- CuPdS2 (space group P4_2/mmc): DFT (r2SCAN) heat of formation -0.35 eV per atom
- Nb4AlC3 MAX phase: r2SCAN+rVV10 heat of formation -0.67 eV per atom
- Pr2Rh5Sn4 (space group Fmmm): DFT (r2SCAN) heat of formation -0.64 eV per atom
- YCu2 (space group Imma): DFT (r2SCAN) heat of formation -0.25 eV per atom